Calculations on CoCp(CO)2 adsorbed on bare Si(100), with buckled dimers (p(2×2)) (molecular adsorbate, areal density 0.85 nm⁻²) with r2SCAN+rVV10 (remark: partly dissociated, with a bond stretched by over 18%) yield a shortest interfacial Co-Si bond, adsorbate Co to substrate Si of 2.32 Å, a shortest interfacial C-Si bond, adsorbate C to substrate Si of 1.91 Å, a largest change in cobalt-carbon bond length on adsorption of 0.605 Å, a largest-magnitude change in C-C bond length on adsorption (signed) of 0.103 Å and a largest change in carbon-hydrogen bond length on adsorption of 0.025 Å.
With rev-vdW-DF2, we obtain for Co(CH3CH(CH3)NCHCNCH(CH3)CH3) adsorbed on Co/Si-terminated CoSi(100) precovered with 12.8 Si per nm² (1.56 nm² of surface per periodic cell) a nearest-neighbour Co_ads–Si_surf distance of 2.22 Å, a shortest bond from adsorbate Co to surface Co of 2.70 Å, a nearest-neighbour N_ads–Si_surf distance of 1.83 Å, a largest C-C bond length inside the adsorbate of 1.53 Å, a longest C-N bond length in the adsorbate of 1.49 Å and a d_Co–C of the adsorbed species of 1.89 Å.
With rev-vdW-DF2, we obtain for CoCl2 on Si-terminated CoSi2(111) a nearest-neighbour Co_ads–Si_surf distance of 2.33 Å, a shortest bond from adsorbate Co to surface Co of 2.58 Å, a nearest-neighbour Cl_ads–Si_surf distance of 2.22 Å and a longest Co-Cl bond length in the adsorbate of 2.36 Å.